YSc4N5 (space group C2/m)
functional: PBEsol
smallest interatomic separation: 2.188 Å

TaTiSi4 (space group No. 12)
functional: r²SCAN
smallest interatomic separation: 2.359 Å

Ni3Co2Fe5 (space group No. 10)
functional: PBEsol
smallest interatomic separation: 2.471 Å

InCo2Sb (space group No. 12)
functional: PBEsol
smallest interatomic separation: 2.483 Å

ordered Ta0.5Nb0.5P (space group No. 8)
functional: PBE
smallest interatomic separation: 2.535 Å

ordered In0.6Al0.4P0.8Sb0.2 (space group No. 8)
functional: PBEsol
smallest interatomic separation: 2.371 Å

Pt3TeSSe4 (space group Cm)
functional: PBEsol
smallest interatomic separation: 2.397 Å

Hg3ZnSe2Te2 (space group Cm)
functional: PBEsol
smallest interatomic separation: 2.527 Å

monoclinic NiNaO2
functional: r²SCAN
smallest interatomic separation: 1.900 Å

InGaSb2 (space group Cm)
functional: PBEsol
smallest interatomic separation: 2.821 Å

ordered In0.25Al0.75As (space group No. 8)
functional: PBEsol
smallest interatomic separation: 2.434 Å

Hf3Zr3SiC2N3 (space group Cm)
functional: PBEsol
smallest interatomic separation: 2.179 Å

RhRuO4 (space group No. 14)
functional: PBE
smallest interatomic separation: 1.944 Å

Pb2Bi2Te5 (space group Cm)
functional: PBEsol
smallest interatomic separation: 3.006 Å

ordered Hf0.5Ti0.5O2 (space group No. 7)
functional: LDA
smallest interatomic separation: 1.825 Å

Al6NbTi (space group No. 12)
functional: PBE
smallest interatomic separation: 2.705 Å

ordered Hf0.5Ti0.5GeSi (space group No. 5)
functional: PBEsol
smallest interatomic separation: 2.607 Å

Sc4AlInN6 (space group C2/m)
functional: r²SCAN
smallest interatomic separation: 2.077 Å

Al9Nb2Ti (space group No. 12)
functional: LDA
smallest interatomic separation: 2.660 Å

CuAl2 (space group No. 10)
functional: PBEsol
smallest interatomic separation: 2.577 Å

Al3Ni (space group No. 11)
functional: PBEsol
smallest interatomic separation: 2.488 Å

ordered CdSe0.4Te0.6 (space group No. 8)
functional: PBE
smallest interatomic separation: 2.691 Å

CsAg3S2 (space group C2/m)
functional: PBEsol
smallest interatomic separation: 2.431 Å

AlGaInN3 (space group No. 4)
functional: PBEsol
smallest interatomic separation: 1.892 Å

ordered TiGe0.5Si1.5 (space group No. 5)
functional: PBEsol
smallest interatomic separation: 2.536 Å

ordered PbSe0.6Te0.4 (space group No. 12)
functional: PBEsol
smallest interatomic separation: 3.033 Å

TaTiGe2Si2 (space group No. 5)
functional: PBE
smallest interatomic separation: 2.581 Å

ordered TiSi0.5Ge0.5 (space group No. 12)
functional: PBEsol
smallest interatomic separation: 2.592 Å

MnTaSi4 (space group No. 12)
functional: PBE
smallest interatomic separation: 2.535 Å

(100)-oriented ordered Cs0.5K0.5HF2 surface (space group No. 97), 8.9 Å thick film
functional: PBEsol
remark: doubtful: the cells may differ in a second way, such as a distortion that only some of them made, so their differences needn't come from the stated change
smallest interatomic separation: 1.097 Å

Ta2Mo2AsP3 (space group Cm)
functional: PBEsol
smallest interatomic separation: 2.454 Å

In3AlGa2P3As3 (space group Cm)
functional: PBEsol
smallest interatomic separation: 2.438 Å